{"formula": "wurtzite GaN", "sg": "P63mc, No. 186", "case": "Mn_Ga, charge +2, spin 1, about C3v symmetry, nucleus: Mn with 4 N at 1.81 Å, part of the defect and with the most spin", "xc": "DD-PBE0 on HSE06 geometries", "remark": "transition-metal guests' couplings missed their lab check; the orbital term is left out, and may be large", "isotropic ⁵⁵Mn hyperfine coupling a [MHz]": -77.5, "axial ⁵⁵Mn hyperfine coupling b (A∥ = a + 2b) [MHz]": 2.58}